DFT results

We ran r²SCAN on hexagonal CO2 (P6222, No. 180) (remark: doubtful) and found that its hole mass (harmonic mean over directions) is 1.737 m_e.
When monoclinic GaNbO4 (P21/c, No. 14) is calculated with GGA-PBE, the hole mass (harmonic mean over directions) is 1.544 m_e.